1. Zr4MoGe3 (I4/mcm), (321) surface: LDA surface energy per unit area 2.15 J m-2
2. Mg4Ta6Mo6Ge2C9 (#12): r2SCAN-L net magnetization 0.00 μB per atom
3. Ca2Mg6ZnN6 (P63/mmc): r²SCAN cell volume per atom 13.3 Å³ per atom
4. Na3GeTe3 (#14): r2SCAN+rVV10 crystallographic density Dx 4.00 g/cm^3, energy above the convex hull of competing phases 11 meV atom⁻¹, cohesive energy of the solid 2.92 eV atom⁻¹ [experiment: Na3GeTe3 (monoclinic): density = 3.91 g/cm³ (X-ray density)]
5. K2SeCl4 (#139): G0W0@r2SCAN (with r2SCAN's spin-orbit coupling added) smallest direct bandgap in single-shot GW (G₀W₀) with spin–orbit effects 4.80 eV, calculated G₀W₀+SOC gap difference Eg(direct) − Eg(fundamental) 0.07 eV
6. RuGe20Te2 (#164): r2SCAN+rVV10 modulus of rigidity 51 GPa, Young's modulus (Y) 125 GPa
7. Fe7Co11 (Cmmm): r²SCAN formation energy -0.17 eV atom⁻¹
8. Ca2TeSe (#166): HSE06 calculated smallest valence-to-conduction band separation at the same k-point 3.28 eV, calculated band gap with SOC 2.02 eV